At the r²SCAN+U level, MgMn2(BO3)2 (R-3) shows a rms displacement along one axis at 0 K (Mg) of 0.050 Å, a rms displacement along one axis at 0 K (Mn) of 0.045 Å, a rms displacement along one axis at 0 K (B) of 0.052 Å and a rms displacement along one axis at 0 K (O) of 0.056 Å.
At the r²SCAN+U level, CrIrF6 (R-3) shows a rms displacement along one axis at 0 K (Cr) of 0.037 Å, a rms displacement along one axis at 0 K (Ir) of 0.027 Å and a rms displacement along one axis at 0 K (F) of 0.058 Å.
At the r2SCAN level, CoMn$_{2}$Ti$_{2}$S$_{8}$ (C2/m) shows a rms displacement along one axis at 0 K (Co) of 0.048 Å, a rms displacement along one axis at 0 K (Mn) of 0.045 Å, a rms displacement along one axis at 0 K (Ti) of 0.051 Å and a rms displacement along one axis at 0 K (S) of 0.051 Å.
At the r2SCAN level, NaSr$_{4}$B$_{3}$N$_{6}$ (Im-3m) shows a rms displacement along one axis at 0 K (Na) of 0.058 Å, a rms displacement along one axis at 0 K (Sr) of 0.042 Å, a rms displacement along one axis at 0 K (B) of 0.059 Å and a rms displacement along one axis at 0 K (N) of 0.065 Å.
According to r2SCAN, Sr$_{3}$Pt$_{2}$O$_{6}$ (C2/c) has a rms displacement along one axis at 0 K (Sr) of 0.040 Å, a rms displacement along one axis at 0 K (Pt) of 0.027 Å and a rms displacement along one axis at 0 K (O) of 0.056 Å.
According to r2SCAN, Zr$_{5}$TaSi$_{4}$ (P4/m) has a rms displacement along one axis at 0 K (Zr) of 0.034 Å, a rms displacement along one axis at 0 K (Ta) of 0.029 Å and a rms displacement along one axis at 0 K (Si) of 0.045 Å.
At the r²SCAN+rVV10 level, P$_{2}$S$_{7}$ (P2$_{1}$/c) shows a rms displacement along one axis at 0 K (P) of 0.054 Å and a rms displacement along one axis at 0 K (S) of 0.064 Å.
According to r²SCAN+rVV10, Al$_{2}$Si$_{4}$O$_{10}$(O$_{2}$) (P-1) has a rms displacement along one axis at 0 K (Al) of 0.043 Å, a rms displacement along one axis at 0 K (Si) of 0.040 Å and a rms displacement along one axis at 0 K (O) of 0.055 Å.
According to r2SCAN, YAuGe (P6$_{3}$mc) has a rms displacement along one axis at 0 K (Y) of 0.041 Å, a rms displacement along one axis at 0 K (Au) of 0.037 Å and a rms displacement along one axis at 0 K (Ge) of 0.041 Å.
According to r2SCAN, Ca$_{5}$V$_{3}$O$_{13}$ (P6$_{3}$/m) has a rms displacement along one axis at 0 K (Ca) of 0.051 Å, a rms displacement along one axis at 0 K (V) of 0.040 Å and a rms displacement along one axis at 0 K (O) of 0.066 Å.
According to r2SCAN, BaSrLaBiO$_{6}$ (Pc) has a rms displacement along one axis at 0 K (Ba) of 0.038 Å, a rms displacement along one axis at 0 K (Sr) of 0.038 Å, a rms displacement along one axis at 0 K (La) of 0.036 Å, a rms displacement along one axis at 0 K (Bi) of 0.027 Å and a rms displacement along one axis at 0 K (O) of 0.063 Å.
At the r2SCAN level, Ba$_{3}$SrZn$_{2}$W$_{2}$O$_{12}$ (R3m) shows a rms displacement along one axis at 0 K (Ba) of 0.035 Å, a rms displacement along one axis at 0 K (Sr) of 0.048 Å, a rms displacement along one axis at 0 K (Zn) of 0.042 Å, a rms displacement along one axis at 0 K (W) of 0.026 Å and a rms displacement along one axis at 0 K (O) of 0.060 Å.
According to r2SCAN, Pd$_{5}$Cu$_{5}$B$_{2}$ (F-43m) has a rms displacement along one axis at 0 K (Pd) of 0.036 Å, a rms displacement along one axis at 0 K (Cu) of 0.044 Å and a rms displacement along one axis at 0 K (B) of 0.065 Å.
At the r²SCAN+U level, Y$_{2}$NiRhO$_{6}$ (P2$_{1}$/c) shows a rms displacement along one axis at 0 K (Y) of 0.036 Å, a rms displacement along one axis at 0 K (Ni) of 0.038 Å, a rms displacement along one axis at 0 K (Rh) of 0.030 Å and a rms displacement along one axis at 0 K (O) of 0.055 Å.
According to r2SCAN, AgAl$_{5}$S$_{8}$ (F-43m) has a rms displacement along one axis at 0 K (Ag) of 0.044 Å, a rms displacement along one axis at 0 K (Al) of 0.053 Å and a rms displacement along one axis at 0 K (S) of 0.049 Å.
According to r2SCAN, LaAcO2Te (I4mm) has a rms displacement along one axis at 0 K (La) of 0.034 Å, a rms displacement along one axis at 0 K (Ac) of 0.030 Å, a rms displacement along one axis at 0 K (O) of 0.058 Å and a rms displacement along one axis at 0 K (Te) of 0.041 Å.
According to r²SCAN+rVV10, Cs$_{3}$SbO$_{3}$ (P2$_{1}$3) has a rms displacement along one axis at 0 K (Cs) of 0.047 Å, a rms displacement along one axis at 0 K (Sb) of 0.042 Å and a rms displacement along one axis at 0 K (O) of 0.073 Å.
According to r2SCAN, calcium cyanamide (CaCN$_{2}$) (R-3m) has a rms displacement along one axis at 0 K (Ca) of 0.050 Å, a rms displacement along one axis at 0 K (C) of 0.059 Å and a rms displacement along one axis at 0 K (N) of 0.065 Å.
According to r2SCAN, RuOF (P4$_{2}$/m) has a rms displacement along one axis at 0 K (Ru) of 0.030 Å, a rms displacement along one axis at 0 K (O) of 0.051 Å and a rms displacement along one axis at 0 K (F) of 0.059 Å.
According to r2SCAN, MnCo$_{4}$Al$_{5}$ (P4/mmm) has a rms displacement along one axis at 0 K (Mn) of 0.040 Å, a rms displacement along one axis at 0 K (Co) of 0.037 Å and a rms displacement along one axis at 0 K (Al) of 0.046 Å.
At the r2SCAN level, RaPbSi$_{2}$O$_{6}$ (Cmcm) shows a rms displacement along one axis at 0 K (Ra) of 0.033 Å, a rms displacement along one axis at 0 K (Pb) of 0.034 Å, a rms displacement along one axis at 0 K (Si) of 0.042 Å and a rms displacement along one axis at 0 K (O) of 0.064 Å.
According to r2SCAN, FeTa$_{3}$S$_{6}$ (P6$_{3}$22) has a rms displacement along one axis at 0 K (Fe) of 0.046 Å, a rms displacement along one axis at 0 K (Ta) of 0.028 Å and a rms displacement along one axis at 0 K (S) of 0.044 Å.
At the r²SCAN+U level, Sr$_{3}$Fe$_{3}$NbSi$_{2}$O$_{14}$ (P321) shows a rms displacement along one axis at 0 K (Sr) of 0.042 Å, a rms displacement along one axis at 0 K (Fe) of 0.042 Å, a rms displacement along one axis at 0 K (Nb) of 0.036 Å, a rms displacement along one axis at 0 K (Si) of 0.044 Å and a rms displacement along one axis at 0 K (O) of 0.062 Å.
According to r2SCAN, SrRuO$_{4}$ (I4$_{1}$/amd) has a rms displacement along one axis at 0 K (Sr) of 0.042 Å, a rms displacement along one axis at 0 K (Ru) of 0.039 Å and a rms displacement along one axis at 0 K (O) of 0.071 Å.
At the r2SCAN level, MgCu4Sn (F-43m) shows a rms displacement along one axis at 0 K (Mg) of 0.060 Å, a rms displacement along one axis at 0 K (Cu) of 0.046 Å and a rms displacement along one axis at 0 K (Sn) of 0.038 Å.
At the r2SCAN level, CuZn$_{2}$F$_{6}$ (P2$_{1}$/c) shows a rms displacement along one axis at 0 K (Cu) of 0.044 Å, a rms displacement along one axis at 0 K (Zn) of 0.044 Å and a rms displacement along one axis at 0 K (F) of 0.064 Å.
According to r2SCAN, LiNd2HO3 (Immm) has a rms displacement along one axis at 0 K (Li) of 0.082 Å, a rms displacement along one axis at 0 K (Nd) of 0.031 Å, a rms displacement along one axis at 0 K (O) of 0.058 Å and a rms displacement along one axis at 0 K (H) of 0.134 Å.
According to r²SCAN+rVV10, Ba4As2S (I-42d) has a rms displacement along one axis at 0 K (Ba) of 0.042 Å, a rms displacement along one axis at 0 K (As) of 0.047 Å and a rms displacement along one axis at 0 K (S) of 0.063 Å.
According to r²SCAN+rVV10, AuIn$_{5}$Se$_{8}$ (F-43m) has a rms displacement along one axis at 0 K (Au) of 0.051 Å, a rms displacement along one axis at 0 K (In) of 0.045 Å and a rms displacement along one axis at 0 K (Se) of 0.044 Å.
At the r2SCAN level, Ca$_{2}$P$_{2}$S$_{6}$ (P2$_{1}$/c) shows a rms displacement along one axis at 0 K (Ca) of 0.059 Å, a rms displacement along one axis at 0 K (P) of 0.047 Å and a rms displacement along one axis at 0 K (S) of 0.056 Å.
At the r²SCAN+U level, MgNi$_{2}$O$_{4}$ (I4$_{1}$/a) shows a rms displacement along one axis at 0 K (Mg) of 0.049 Å, a rms displacement along one axis at 0 K (Ni) of 0.035 Å and a rms displacement along one axis at 0 K (O) of 0.052 Å.
According to r2SCAN, Zr$_{4}$Pd$_{2}$N (Fd-3m) has a rms displacement along one axis at 0 K (Zr) of 0.036 Å, a rms displacement along one axis at 0 K (Pd) of 0.041 Å and a rms displacement along one axis at 0 K (N) of 0.055 Å.